formula & space group & case & functional & remark & result \\
\hline
glassy Ga$_2$O$_3$ & - & O vacancy (charge +1; the missing O was bonded to 3 Ga; nearest metals Ga at 1.9 Å, Ga at 2.2 Å, Ga at 2.6 Å, Ga at 2.7 Å and Ga at 2.9 Å) & HSE06 on r²SCAN geometries & not checked against measurements; a learned potential made the glass; this form is never the stable one in HSE06 & standard deviation of the whole ESR pattern from In, Ga and H hyperfine splittings 120.0 mT; standard deviation of the whole ESR pattern from In, Ga and H hyperfine splittings (without the nucleus that adds most) 6.1 mT; participation ratio of the spin (as a share of a cell of about 180 atoms) 0.023 \\
monoclinic HfO2 & P21/c & interstitial H next to interstitial N, charge +1, spin 1/2, about C1 symmetry, nucleus: O with 4 Hf at 2.15 to 2.27 Å, 2.58 Å from the atom with the most spin & r²SCAN on HSE06 geometries & this charge is never the stable one; in a test radical the isotropic part was over 25% off the all-electron value & isotropic ¹⁷O hyperfine coupling a -18.3 MHz; axial ¹⁷O hyperfine coupling b (A∥ = a + 2b) -7.00 MHz \\
one K atom on a substrate-free 1T-HfS$_2$ single layer with an isolated S vacancy in the upper atomic plane of S & - & at the site where it settles coming from above & r²SCAN+rVV10 & this method missed its lab check & height above the sheet's mid-plane 3.25 Å \\
3C-SiC & - & lanthanum replacing silicon, in the q = -1 charge state & DFT (PBEsol) & from a small supercell, whose images affect the defect strongly & on-site force constant of La (in any direction) 19.0 eV/Å² \\
Ti$_3$AlC(001)/a-HfO$_2$/Ti$_3$AlC(001) stack & - & Hf atom (bonded to 6 O at 1.95 to 2.26 Å; 3.1 Å into the amorphous HfO2 from the electrode's outer plane) in a stack & r²SCAN ΔSCF & atoms' shifts narrowly missed their lab check; one small model of the interface; the stack's own moments are left out; a final state screened by an electron from the metal, up to 1 eV under the poorly screened one; the oxide's binding energies are probably too high & difference of the Hf 4f binding energy from that of gaseous HfF4 (the solid's counted from the Fermi level, and the gas's from the vacuum level) -8.16 eV \\
hcp Ru(10-11) with a flat, clean surface & - & cut leaving the top layer 0.34 Å over the layer below, lateral cell area 105 Å² & LAK + Boltzmann transport & the same calculation in r2SCAN missed its lab check & diffuseness 1 - p of electron scattering (share of drift momentum lost, 0 if specular) 0.525; added resistivity times thickness per surface of a thick film (averaged over current directions) 4.72 μΩ cm nm; added resistivity times thickness per surface of a thick film (current along [1-210]) 3.95 μΩ cm nm; added resistivity times thickness per surface of a thick film (current along [10-1-2]) 5.49 μΩ cm nm; diffuseness 1 - p of electron scattering (share of drift momentum lost, 0 if specular) (before relaxation) 0.531; added resistivity times thickness per surface of a thick film (if it were fully diffuse) 8.99 μΩ cm nm \\
low-density amorphous structure of InGaZnO$_4$ at 5.24 grams per cubic centimetre & - & O atom (bonded to 2 In and 1 Ga; 3.57 Å from the defect) at interstitial H (charge +1; as a hydroxyl; nearest metals In at 2.6 Å, In at 2.7 Å, Ga at 3.0 Å, Ga at 3.1 Å and Zn at 3.1 Å) & LAK on r²SCAN geometries & such values missed their lab check; a learned potential made the glass & quadrupole coupling C_Q of ¹⁷O 4.89 MHz \\
amorphous SiO2 with 4.1 OH per nm² & - & reaction O-H* + Hf(OiPr)4 → O-Hf(OiPr)3* + iPrOH (Hf(OiPr)4 = tetraisopropoxohafnium) at a full inhibitor layer of bis(dimethylamino)dimethylsilane (bound by SiMe2(NMe2)2 + H* → SiC4H12N* + C2H7N; 2.1 per nm²), less one molecule per cell,, 1.45 nm² cell & optB88-vdW//r²SCAN+rVV10 & not checked against measurements; an unconfirmed saddle; one patch of a glass that a learned potential made; the reference layer relaxed to a lower form; the slab has a lower form & transition-state energy (relative to the separated reactants) -1.38 eV; shift of the transition-state energy by the inhibitor (inhibited less uninhibited surface, each at its best site) 0.22 eV \\
adsorbed SiBr$_3$CH$_3$ on Si-terminated tetragonal WSi$_2$(112) & - & - & rev-vdW-DF2 & this method missed its lab check on binding energies & harmonic free energy of adsorption at 10 Pa (200 °C) 0.78 eV; harmonic free energy of adsorption at 10 Pa (300 °C) 1.03 eV; harmonic free energy of adsorption at 10 Pa (400 °C) 1.29 eV \\
transition state of the gas-phase abstraction Ru(chd)(CO)3 + CH3 → Ru(cyclo[CH2CHCHCHCHCH])(CO)3 + CH4 & - & doublet path; chd: 1,3-cyclohexadiene & ωB97X-D3(BJ) & - & magnitude of the imaginary frequency 1524 cm-1; total Hirshfeld charge on the first reactant's atoms 0.03 e; net spin population on the first reactant's atoms 0.45 \\
Zr$_5$Sn$_3$B & P6$_3$/mcm & relaxed using the r2SCAN functional & r²SCAN + Boltzmann transport with a constant mean free path & this method missed its lab check; the mean Hall coefficient's sign depends on the scattering that is assumed; the bands' parts of the mean Hall coefficient nearly cancel, so unequal scattering could change even its sign; so anisotropic that a polycrystal's value can lie far from the mean & ordinary weak-field Hall coefficient at 295 K (negative if electron-like) (field along a) -2.97 ×10⁻¹⁰ m³/C; ordinary weak-field Hall coefficient at 295 K (negative if electron-like) (field along c) -1.68 ×10⁻¹⁰ m³/C; ordinary weak-field Hall coefficient at 295 K (negative if electron-like) (averaged over directions) -2.54 ×10⁻¹⁰ m³/C \\
interstitial O$_2$ in an amorphous In–Ga–Zn oxide with atomic ratio In:Ga:Zn = 4:2:3 & - & charge -1, as a superoxide ion, with O bonded to Zn at 2.19 Å, and O bonded to Zn at 2.10 Å, In at 2.40 Å & DFT (r2SCAN) & a learned potential made the glass & O-O bond length 1.319 Å; highest harmonic wavenumber of the defect's atoms, with the host held 1177 cm-1; mean Bader charge of that O -0.41 e \\
a 6-layer stack of MoSe2 in AbA BcB AbA BcB AbA BcB stacking & - & sites lettered from the bottom, anions in capitals & DFT (LDA) & not checked against measurements & lattice constant (fixed at the lone layer's) 3.244 Å; electrostatic potential step (vacuum above minus below) -71.1 mV; out-of-plane 2D polarization (positive upward) -0.630 pC/m \\
amorphous silicon oxyfluoride (SiOF) whose F atomic fraction is 7% (represented by Si$_{36}$F$_8$O$_{68}$) & - & reaction Si-F + H2O → Si-OH + HF of one molecule with one Si-F bond, attack at a single representative 1.58 Å bond, on a four-coordinate Si with F at 1.58 Å and O at 1.60, 1.60 and 1.63 Å, departing F bound to 1 Si & r²SCAN on r²SCAN+rVV10 geometries & barely checked against measurements; the glass is a bond-switching model; probably about 0.2 eV too low, to judge by coupled cluster on molecules & transition-state energy (relative to the free gas and the empty glass) 1.09 eV; activation barrier (from the molecule's lowest state beside the bond) 1.42 eV \\
antipolar orthorhombic (Pbca) ZrO2 with Y on 6.25% of the cation sites and compensating vacancies on 1.56% of the O sites & - & clamped to the polar phase's (111) plane at +1% biaxial strain, in its own lowest orientation, one quasi-random Zr30Y2O63 cell & DFT (PBEsol) & not checked against measurements & calculated band gap (counting any defect levels) 3.5 eV \\
gas-phase dissociative ionization e⁻ + ZrEtCl → ZrEt⁺ (rearranged) + Cl + 2 e⁻ & - & - & ωB97M-V//ωB97X-D3(BJ) & not checked against measurements; a ground state's spin is unsure & thermochemical threshold energy at 0 K 11.05 eV \\
the product complex of the gas-phase reaction Hf(CH3O)(MeCp)2(CH3) + Si(OH)(NH2)3 → Hf(OSi(NH2)3)(CH3O)(MeCp)(CH3) + MeCpH & - & singlet; second reactant: a molecular model of a silanol on nitride; surface modeled: silicon nitride; MeCpH: 1-methylcyclopentadiene & r²SCAN-D4//ωB97X-D3(BJ) & not checked against measurements & enthalpy at 298 K relative to the separated reactants -56.1 kJ/mol \\
first transition state for HF-assisted hydrolysis of the Si–N bond in the silicon nitride cluster model SiF$_3$-NHSiH$_3$ in aqueous solution & - & 3 further explicit waters, etchant at 1 mol/L, associative path; at this point: Si-O forms & ωB97M-V/SMD//B3LYP-D4 & the vibrations don't confirm a saddle & Si-N Wiberg bond order (bond to the leaving group) 0.86; intrinsic atomic orbital charge on the central Si 2.07 e; intrinsic atomic orbital charge on the leaving N -1.22 e \\
LiNbO3 & R3c & LiNbO3-type structure, in tension along [2-1-13], other stresses relaxed & DFT (PBEsol) & - & true tensile stress (at 10% tensile strain) 9.48 GPa; true tensile stress (at 12.5% tensile strain) 7.91 GPa \\
Mg+Zr co-substituted rocksalt GaN (cation-site fractions: 8.33% Mg, 8.33% Zr) & - & stress-free, Ga$_{40}$Mg$_4$Zr$_4$N$_{48}$ SQS supercell, one configuration & r²SCAN+rVV10 & this method missed its lab check & energy relative to the wurtzite phase 625.1 meV per formula unit \\
perovskite-phase SrTiO$_3$ with 2 aluminum substituted for titanium and 1 oxygen vacancy for every 8 formula units & - & lowest arrangement found, stress-free, space group Amm2, pseudocubic axes a ≤ b ≤ c, single domain at 0 K and fixed strain & DFT (LDA) & the same calculation in r2SCAN+rVV10 missed its lab check; functionals disagree over twofold along one direction; the cell is polar, so this may be a frozen ferroelectric's response; omits the quantum motion that keeps real SrTiO3 non-polar & lowest principal static permittivity 68.2; middle principal static permittivity 79.6; highest principal static permittivity 239 \\
Si$_2$H$_6$ adsorbed at the (011) face of IrSi with Si termination (axis convention b < a < c) & - & - & RPBE//rev-vdW-DF2 & the same calculation in rev-vdW-DF2 missed its lab check; some starts fell apart, so it may be short-lived & adsorption energy (negative if bound) 0.30 eV; formation energy (against SiH4(g) and H2(g)) 0.42 eV \\
hydrogen-terminated Ge(001)-2×1 surface & - & reaction GeH2(g) + H* → GeH3* (insertion in a surface bond) at a surface Ge atom, A = 2.56 nm² per surface cell & ωB97M-V//r²SCAN+rVV10 & not checked against measurements & adsorption energy before reaction (negative if bound) -0.85 eV; reaction energy (from the separated reactants to the product) -2.15 eV \\
two-atom system of uncharged Ni and Pd in free space & - & lowest electronic state found, relative to the separated-atom limit & scalar-relativistic MP2 & not checked against measurements & interaction energy (0.7 Å apart) 572.4 eV; interaction energy (0.8 Å apart) 332.5 eV; interaction energy (0.9 Å apart) 201.4 eV; interaction energy (1 Å apart) 123.8 eV; interaction energy (1.1 Å apart) 77.53 eV; interaction energy (1.2 Å apart) 47.34 eV \\